Calculated properties

crystal	symmetry	case	theory	E_vac − E_VBM [eV]
chalcopyrite LiInTe2	I-42d	(110) surface, 9.2 Å film	HSE06@PBE	6.1